First-principles data

formula & symmetry & system & method & remark & result \\
\hline
Zr2AuZn & P4mm & - & PBEsol & - & volume 18.8 Å³/atom \\
D022 WNi3 & - & - & SevenNet-l3i5 (machine-learned potential) & - & formation energy from the elements -0.13 eV/atom \\
L10 AuCu & P4/mmm, no. 123 & -1.6% uniaxial strain along [001] & N12 & without LO-TO splitting & ω_max(Γ) 200 cm⁻¹ \\
MoRhAl & I4mm, no. 107 & - & LDA & - & formation energy from the elements -0.50 eV/atom \\
InGa2Al3P6 & P-4m2 & at 1.5 GPa & PBEsol & without LO-TO splitting & ω_max(Γ) 464 cm⁻¹ \\
Cd4ZnSeTe4 & I-4m2, no. 119 & -1.5% biaxial strain in the (001) plane & HSE06 & - & ε_zz (z normal to the (001) plane) 1.881 % \\
ScIr2Al3 & P6/mmm, no. 191 & - & MACE-MPA-0 (machine-learned potential) & - & B_0 140 GPa \\
MoRu2Si & P4/mmm & - & PBEsol & - & lowest zone-centre optic mode frequency (negative when imaginary) 141.8 cm⁻¹ \\
Hf2FeCu & Fm-3m, no. 225 & - & AM05 & without LO-TO splitting & ω_max(Γ) 180 cm⁻¹ \\
TiRhCo2 & P4/mmm, no. 123 & - & PBEsol+DMFT & - & largest persistent d-electron local moment in the paramagnet 0.404 μ_B; largest instantaneous d-shell magnetic moment 1.595 μ_B; quasiparticle mass renormalisation 1.593 \\
InNbCu4 & F-43m, no. 216 & - & r²SCAN & - & lattice constant a 6.964 Å; crystal density 9.086 g cm⁻³; mean NN distance 2.599 Å \\
Ge8SSe3Te4 & R-3m, no. 166 & - & HSE06 & - & effective mass of electrons 0.11 m_0 \\
Ga5AlN2As4 & P3m1, no. 156 & - & r²SCAN & - & lattice constant a 3.758 Å; lattice constant c 18.44 Å; crystal density 5.178 g cm⁻³; mean NN distance 2.211 Å \\
Mg2Mn2SiGe & Imma, no. 74 & - & r2SCAN+rVV10 & not the ground state & density of states N(E) averaged over approximately E_F ± 0.4 eV 0.491 states/eV per atom; spin polarisation near the Fermi level -2.99 %; maximum local spin moment 3.376 μ_B; ΔE_mix vs. P4/nmm MgMnSi and P4/nmm MgMnGe 7.433 meV/atom \\
GeSi6C & P3m1, no. 156 & +1.5% biaxial strain in the (0001) plane & GFN1-xTB (tight binding) & - & strain energy per atom 5.359 meV/atom; mean biaxial stress (tension positive) 2.945 GPa \\
LaYOs2Ge2Si4 & Amm2, no. 38 & - & GAM & - & density of states N(E) averaged over approximately E_F ± 0.2 eV 0.419 states/eV per atom \\
1T-NbTe2 & - & -1.5% uniaxial strain along [1-100] & PBEsol+DMFT & - & largest persistent d-electron local moment in the paramagnet 0.214 μ_B; largest instantaneous d-shell magnetic moment 1.772 μ_B; quasiparticle mass renormalisation 1.144 \\
Hf2ZrTiN4 & P4mm & - & PET-OMat-S (machine-learned potential) & - & formation energy from the elements -1.78 eV/atom \\
NbNiAg & P6_3/mmc, no. 194 & - & r²SCAN & - & lowest zone-centre optic mode frequency (negative when imaginary) 35.24 cm⁻¹ \\
Ta5Ge & Cmmm & on the lattice of Ta5Sn & r²SCAN & - & density of states N(E) averaged over approximately E_F ± 0.2 eV 0.637 states/eV per atom \\
tetragonal KNbO3 & - & - & HSE06 & - & theoretical direct band gap 3.906 eV \\
Ag8CuNi & Cmmm & +1.5% biaxial strain in the (001) plane & r²SCAN & - & lowest zone-centre optic mode frequency (negative when imaginary) 59.00 cm⁻¹ \\
LiCuZn2 & Immm, no. 71 & - & HSE06 & - & B_0 73 GPa \\
Na2CaHfTe4 & P2/m, no. 10 & -2.4% biaxial strain in the (001) plane & PET-OMAD-S (machine-learned potential) & without LO-TO splitting & ω_max(Γ) 211 cm⁻¹ \\